Ti5AlSb2 (I4/mcm)
functional: r2SCAN meta-GGA
net moment: 0.00 μB/atom

LaAl (Cmcm)
functional: r2SCAN meta-GGA
net moment: 0.00 μB/atom

Ca3CoMnO6 (C2/c)
functional: r2SCAN+U
net moment: 0.00 μB/atom

CdZnGe2As4 (I-4)
functional: HSE06 hybrid DFT
net moment: 0.00 μB/atom